| Compound | System | Method | Remark | Log10 of the rate constant of molecular desorption in s⁻¹ (150 °C) |
|---|---|---|---|---|
| pristine TiN(100) | Mo(CO)6 adsorbed on a full inhibitor layer of butanal (bound by butanal → C4H7O* + ½ H2; 5.6 per nm²), in-plane cell area 1.78 nm² | transition-state theory on rev-vdW-DF2//r2SCAN+rVV10 | not checked against measurements; with estimated vibrations | 12.5 |
| non-crystalline SiO2 with 4.1 surface OH groups per square nanometer | tetrakis(dimethylamido)hafnium adsorbed on a full inhibitor layer of octylphosphonic acid (bound by OctPO3H2 + OH* → PC8H18O3* + H2O; 4.1 per nm²), less one molecule per cell,, in-plane cell area 1.45 nm² | transition-state theory on rev-vdW-DF2//r2SCAN+rVV10 | not checked against measurements; one patch of a glass that a learned potential made; the reference layer relaxed to a lower form; the slab has a lower form; with estimated vibrations | 11.9 |
| clean Cu(111) | tricarbonyl(trimethylenemethane)ruthenium adsorbed on a full inhibitor layer of imidazole (bound by imidazole → C3H3N2* + ½ H2; 6.1 per nm²), in-plane cell area 1.48 nm² | transition-state theory on optB88-vdW//r2SCAN+rVV10 | not checked against measurements; with estimated vibrations | 12.1 |
| Ru(0001)-(1×1)-H with H in fcc sites | tricarbonyl(2,3-dimethylbutadiene)ruthenium adsorbed, in-plane cell area 1.01 nm² | transition-state theory on rev-vdW-DF2//r2SCAN+rVV10 | not checked against measurements; another reaction may be faster | 12.0 |
| clean W(110) | Mo(C6H6)2 adsorbed on a full inhibitor layer of butanethiol (bound by BuSH → C4H9S* + ½ H2; 6.1 per nm²), less one molecule per cell,, in-plane cell area 1.48 nm² | transition-state theory on rev-vdW-DF2//r2SCAN+rVV10 | not checked against measurements; a structure isn't fully relaxed; the reference layer relaxed to a lower form; with estimated vibrations | 12.9 |